First-principles data

| formula | space group | functional | result |
|---|---|---|---|
| FePt2Au | R-3m | r²SCAN with spin–orbit coupling | magnetic anisotropy constant -0.21 MJ/m³; magnetic anisotropy energy -0.081 meV per magnetic atom |
| orthorhombic Cr2CoNi | Pmmm, #47 | r²SCAN with spin–orbit coupling | magnetic anisotropy constant 0.33 MJ/m³; magnetic anisotropy energy 0.032 meV per magnetic atom; magnetic anisotropy field 2.7 T; magnetic hardness parameter 2.09; bound on the energy product 19 kJ/m³ |
| orthorhombic Mn6FeCo5 | Immm, #71 | r²SCAN with spin–orbit coupling | magnetic anisotropy constant 0.028 MJ/m³; magnetic anisotropy energy 0.0021 meV per magnetic atom |
| orthorhombic Ti4FeRu | Amm2, #38 | r²SCAN with spin–orbit coupling | magnetic anisotropy constant 0.0008 MJ/m³; magnetic anisotropy energy 0.0005 meV per magnetic atom |
| VRu3Si2 | P4/mmm | r²SCAN with spin–orbit coupling | magnetic anisotropy constant -0.090 MJ/m³; magnetic anisotropy energy -0.043 meV per magnetic atom |
| monoclinic LaScMn2Si2C | Cm, #8 | r²SCAN with spin–orbit coupling | magnetic anisotropy constant 0.0015 MJ/m³; magnetic anisotropy energy 0.0006 meV per magnetic atom |
| tetragonal Fe2Rh4ZnGa | P4/mmm, #123 | r²SCAN with spin–orbit coupling | magnetic anisotropy constant -0.013 MJ/m³; magnetic anisotropy energy -0.0042 meV per magnetic atom |
| monoclinic TlV5Se8 | Cm, #8 | r²SCAN with spin–orbit coupling | magnetic anisotropy constant 0.023 MJ/m³; magnetic anisotropy energy 0.0084 meV per magnetic atom |
| tetragonal Mn2Ni4Zn2C | I4/mmm, #139 | r²SCAN with spin–orbit coupling | magnetic anisotropy constant -1.26 MJ/m³; magnetic anisotropy energy -0.13 meV per magnetic atom |
| tetragonal Ni15PdSb4 | P4/mmm, #123 | r²SCAN with spin–orbit coupling | magnetic anisotropy constant -0.032 MJ/m³; magnetic anisotropy energy -0.050 meV per magnetic atom |
| tetragonal ScCo4Zn8 | I4/mmm, #139 | r²SCAN with spin–orbit coupling | magnetic anisotropy constant 0.15 MJ/m³; magnetic anisotropy energy 0.040 meV per magnetic atom; magnetic anisotropy field 0.96 T; magnetic hardness parameter 1.13; bound on the energy product 29 kJ/m³ |
| tetragonal Co12In4C3 | P4/mmm, #123 | r²SCAN with spin–orbit coupling | magnetic anisotropy constant 0.37 MJ/m³; magnetic anisotropy energy 0.043 meV per magnetic atom |
| tetragonal Zr2Co5ZnB2 | P4/mbm, #127 | r²SCAN with spin–orbit coupling | magnetic anisotropy constant 0.17 MJ/m³; magnetic anisotropy energy 0.031 meV per magnetic atom |
| orthorhombic NiPdAu | Cmcm, #63 | r²SCAN with spin–orbit coupling | magnetic anisotropy constant 0.22 MJ/m³; magnetic anisotropy energy 0.059 meV per magnetic atom; magnetic anisotropy field 2.0 T; magnetic hardness parameter 1.96; bound on the energy product 14 kJ/m³ |
| tetragonal Ni5Pt2Cu | I4/mmm, #139 | r²SCAN with spin–orbit coupling | magnetic anisotropy constant -0.85 MJ/m³; magnetic anisotropy energy -0.10 meV per magnetic atom |
| Sc2FeAl3 | P63/mmc | r²SCAN with spin–orbit coupling | magnetic anisotropy constant 0.067 MJ/m³; magnetic anisotropy energy 0.043 meV per magnetic atom |